First-principles data

Formula; Symmetry; System; Method; Remark; Result; observed
rock-salt PbTe; -; -; GGA-PBEsol; -; "Voigt–Reuss–Hill shear modulus 27.39 GPa; Hill Young's modulus EH 68.34 GPa; C11 126.5 GPa; C12 4.38 GPa; C44 14.93 GPa"; shear modulus 22 GPa (cubic, polycrystal, 293 K, isotropic average from single-crystal data), Young's modulus 56 GPa (cubic, polycrystal, 293 K, isotropic average from single-crystal data), C11 107.95 GPa (single crystal, 303.2 K), C12 7.68 GPa (rock salt, single crystal), C44 13 GPa (rock salt, 300 K)
Fe3Ni3O8; Imm2; +0.8% strain applied along the [001] axis; GGA-PBEsol; doubtful; "unit-cell edge length a 5.591 Å; cell parameter along the b axis 5.724 Å; unit-cell parameter c 8.213 Å; crystallographic density Dx 5.959 g cm⁻³; ⟨dNN⟩ 1.891 Å; shortest O–neighbor distance in the first coordination shell 1.860 Å"; -
nickeline (NiAs); -; -; PET-OMAD-S (machine-learned potential); -; lowest optical phonon frequency at Γ (imaginary shown as negative) 130.9 1/cm; -
PNbO4; Cmmm; -; r²SCAN; -; calculated electronic band gap 0.00 eV; -
TaWS2Se2; P3m1; +1.2% biaxial strain in the (0001) plane; GGA-PBE; -; D(E) averaged from about 0.2 eV below to about 0.2 eV above EF 0.422 states/eV per atom; -
SnPtS4; -; atomically thin sheet, uniaxial ε = +3% along the shortest lattice translation; BLYP; -; E_vac − E_CBM 4.86 eV; -
perovskite YCrO3; -; -2% (100) biaxial strain; r²SCAN; "not the ground state; doubtful"; electron band mass 1.63 m_e; -
SrPd2As2; P4/nmm; -; GGA-PBEsol; -; volume 19.5 Å^3/atom; -
HfWCSi; R3m; +1.6% (0001) biaxial strain; PET-MAD-S 1.6 (machine-learned potential); -; volume 14.3 Å^3/atom; -
Mg2TiGeO6; R3; -; GGA-PBE; -; "unit-cell edge length a 5.063 Å; unit-cell parameter c 13.92 Å; crystallographic density Dx 4.274 g cm⁻³; ⟨dNN⟩ 1.918 Å"; -
Sb2GaP3; P3m1; -; GGA-PBEsol; doubtful: it relaxed to a cell whose proportions differ from the given one's by over 8%; lowest optical phonon frequency at Γ (imaginary shown as negative) -29.03 1/cm; -
KLaRu2Se6; P4/mmm; -; GGA-PBE; doubtful; D(E) averaged from about 0.2 eV below to about 0.2 eV above EF 1.046 states/eV per atom; -
Cd2Mg2S3Te; Pmmm; -; r²SCAN; -; E_form -0.97 eV per atom; -
Sr3CaSe4; Cmmm; -; GGA-PBE; -; calculated electronic band gap 2.22 eV; -
InGaSeTe; Ima2; +1% (001) biaxial strain; GGA-PBEsol; -; volume 26.9 Å^3/atom; -
TaNbSe5; Pmn2_1; -; GGA-PBE; -; calculated minimum direct band gap 0.673 eV; -